Computed values

RbAlHf2S6 (P4/mmm) | DFT-LDA | enthalpy of formation -1.43 eV atom⁻¹